compound; case; theory; result
In-O acid hydrolysis TS with H₃O⁺ in water, InCl₂(H₂O)-OIn(OH)₂(H₂O) cluster model of In₂O₃; "3 further explicit waters, etchant at 1 mol/L, hydrolysis; at this point: In-O breaks"; B3LYP-D4/C-PCM; "In–O_LG distance (LG: leaving group) 3.032 Å; imag. freq. (abs. value) 96 cm-1"
intermediate IM2 in the In-O bond-breaking reaction of HF₂⁻(aq) with the In₂O₃ model cluster In(OH)F(H₂O)-OIn(OH)₂(H₂O); "3 further explicit waters, etchant at 1 mol/L, a path on which the metal first binds the new group; at this point: with the bond whole and a new group other than water on the metal"; B3LYP-D4/C-PCM; In–O_LG distance (LG: leaving group) 2.162 Å